DFT results

| Crystal | Space group | Case | Functional | Remark | Result |
|---|---|---|---|---|---|
| ordered Hf0.5Zr0.5O2 | Pc | scandium–hydrogen defect pair (Sc_Hf–H_i), an ordered alloy, in its lowest form at each charge | hybrid DFT (HSE06) | not checked against measurements | transition level ε(1+/0) measured from the VBM 0.55 eV; rate of change with pressure of ET − EV for the (+1/0) level -4 meV/GPa; pressure dependence of the (+1/0) level depth below EC, d(EC − ET)/dP 15 meV/GPa |
| interstitial carbon near the 4H-SiC(1-100)/SiO2 interface | - | 2.4 Å into the 4H-SiC from interface 1, bonded to 1 C + 2 Si at charge +2, bonded to 1 C + 3 Si at charge -2 | hybrid DFT (HSE06) | one site in one model; the defect moves or rebonds away from this site; its depth differs with its charge; this method missed its lab check | +1/0 trap level above the valence band edge of 4H-SiC 1.38 eV; thermodynamic charge-transition level ε(+1/0) below the conduction-band minimum of 4H-SiC 1.75 eV; E(+1/0) − EV, with EV of amorphous SiO2 3.54 eV; (+1/0) charge transition level below the CBM of amorphous SiO2 3.93 eV; 0/-1 trap level above the valence band edge of 4H-SiC 2.50 eV; thermodynamic charge-transition level ε(0/-1) below the conduction-band minimum of 4H-SiC 0.63 eV |
| magnesium oxide (MgO) | - | aluminum–vacancy defect pair (AlMg–VMg), charge +1, spin 1, about C2v symmetry, nucleus: Mg with 6 O at 2.04 to 2.15 Å, 2.15 Å from the atom with the most spin, mean of 4 alike | hybrid DFT (HSE06) | - | ²⁵Mg quadrupolar coupling constant CQ 3.47 MHz; asymmetry parameter η 0.49; Voronoi spin population of the atom -0.005 electrons; site-projected net spin of s character (PAW sphere) -0.001 electrons; site-projected net spin of p character (PAW sphere) -0.001 electrons; d-orbital spin population in the atom's PAW sphere -0.001 electrons |
| polar orthorhombic (Pca21) Hf0.5Zr0.5O2 with Sr on 6.25% of the cation sites and compensating vacancies on 3.12% of the O sites | - | (001) film at +2% biaxial strain, one quasi-random Hf15Zr15Sr2O62 cell | DFT (r2SCAN) | not checked against measurements | calculated band-gap energy (counting any defect levels) 3.96 eV |